DFT results

At the the study of adsorption in HSE06 (starting from r²SCAN+rVV10's structures) level, the (110) facet of CuHg$_{2}$InS$_{4}$ (copper mercury indium sulfide) in No. 31 shows an adsorption energy of C by HSE06 of 4.94 eV.

At the the study of adsorption in HSE06 (starting from r²SCAN's structures) level, the (112) facet of MgPd$_{5}$Te (magnesium palladium telluride) in No. 123 shows an adsorption energy of C by HSE06 of 2.809 eV.

According to the study of adsorption in HSE06 (starting from r²SCAN's structures), the (100) facet of skutterudite rhodium triarsenide (slab: large) has an adsorption energy of C by HSE06 of 3.57 eV.

At the the study of adsorption in HSE06 (starting from r²SCAN's structures) level, the (001) surface of Cu2CdSiSe4 in I-42m shows an adsorption energy of C by HSE06 of 5.03 eV.

At the the study of adsorption in HSE06 (starting from r²SCAN's structures) level, the (10-10) surface of LiBaP in P63/mmc shows an adsorption energy of C by HSE06 of 4.07 eV.

At the the study of adsorption in HSE06 (starting from r²SCAN's structures) level, the (102) surface of Cu2S in P43212 shows an adsorption energy of C by HSE06 of 4.90 eV.

At the the study of adsorption in HSE06 (starting from r²SCAN+rVV10's structures) level, the (110) surface of chalcopyrite MgSiAs2 in I-42d shows an adsorption energy of C by HSE06 of 3.33 eV.

According to the study of adsorption in HSE06 (starting from r²SCAN's structures), the (130) facet of intermetallic YPdAg in No. 63 has an adsorption energy of C by HSE06 of 3.385 eV, an adsorption energy of CH3 by HSE06 of 0.62 eV and an adsorption energy of C less that of CH3 by HSE06 of 2.77 eV.